First-principles data

Hf<sub>3</sub>Co<sub>4</sub>Ge<sub>2</sub>Si<sub>2</sub> (Immm, No. 71) by r²SCAN => theoretical band gap with spin-orbit coupling 0.00 eV
La<sub>2</sub>Cu<sub>2</sub>Al<sub>3</sub> (C2/m, No. 12) by r²SCAN => quadrupole coupling size (Cu) 8.22 MHz, highest NQR line (Cu) 4.13 MHz